compound	symmetry	system	method	result
rhombohedral Hf1 La1 N2	R-3m, rhombohedral	spin-orbit: if heavy	Eliashberg theory (on r²SCAN's linear response, with PBEsol's spin-orbit correction)	r2SCAN superconducting coherence length in the clean limit, including any spin-orbit correction 239 nm; electron–phonon coupling constant times mean square phonon energy (r2SCAN, including any spin–orbit correction) 646 meV²
orthorhombic La1 Sn3	Cmcm, orthorhombic	spin-orbit: if heavy	Eliashberg theory (on r²SCAN's linear response, with PBEsol's spin-orbit correction)	r2SCAN superconducting coherence length in the clean limit, including any spin-orbit correction 1620 nm; electron–phonon coupling constant times mean square phonon energy (r2SCAN, including any spin–orbit correction) 60 meV²
trigonal In1 Pb2	P-3m1, trigonal	spin-orbit: if heavy	Eliashberg theory (on r²SCAN's linear response, with PBEsol's spin-orbit correction)	r2SCAN superconducting coherence length in the clean limit, including any spin-orbit correction 38 nm; relative width of the superconducting gap distribution on the Fermi surface in r2SCAN, with any spin-orbit coupling correction 16 %; electron–phonon coupling constant times mean square phonon energy (r2SCAN, including any spin–orbit correction) 56 meV²
tetragonal Pt1 Si3 Th1	I4mm, tetragonal	spin-orbit: if heavy	Eliashberg theory (on r²SCAN's linear response, with PBEsol's spin-orbit correction)	r2SCAN superconducting coherence length in the clean limit, including any spin-orbit correction 194 nm; electron–phonon coupling constant times mean square phonon energy (r2SCAN, including any spin–orbit correction) 332 meV²
tetragonal C5 Nb4 Ta1	I4/m, tetragonal	spin-orbit: if heavy	Eliashberg theory (on r²SCAN's linear response, with PBEsol's spin-orbit correction)	r2SCAN superconducting coherence length in the clean limit, including any spin-orbit correction 34 nm; relative width of the superconducting gap distribution on the Fermi surface in r2SCAN, with any spin-orbit coupling correction 26 %; electron–phonon coupling constant times mean square phonon energy (r2SCAN, including any spin–orbit correction) 1330 meV²
tetragonal Mo1 N1 W1	P-421m, tetragonal	spin-orbit: if heavy	Eliashberg theory (on r²SCAN's linear response, with PBEsol's spin-orbit correction)	r2SCAN superconducting coherence length in the clean limit, including any spin-orbit correction 1034 nm; electron–phonon coupling constant times mean square phonon energy (r2SCAN, including any spin–orbit correction) 424 meV²
tetragonal Cu2 Hf2 Nb3	I4/mmm, tetragonal	spin-orbit: if heavy	Eliashberg theory (on r²SCAN's linear response, with PBEsol's spin-orbit correction)	r2SCAN superconducting coherence length in the clean limit, including any spin-orbit correction 45 nm; relative width of the superconducting gap distribution on the Fermi surface in r2SCAN, with any spin-orbit coupling correction 66 %; electron–phonon coupling constant times mean square phonon energy (r2SCAN, including any spin–orbit correction) 228 meV²
rhombohedral Nb3 Sb2 Ti3	R32, rhombohedral	spin-orbit: if heavy	Eliashberg theory (on r²SCAN's linear response, with PBEsol's spin-orbit correction)	r2SCAN superconducting coherence length in the clean limit, including any spin-orbit correction 21 nm; relative width of the superconducting gap distribution on the Fermi surface in r2SCAN, with any spin-orbit coupling correction 29 %; electron–phonon coupling constant times mean square phonon energy (r2SCAN, including any spin–orbit correction) 337 meV²; thermodynamic critical field Hc at 0 K 143 mT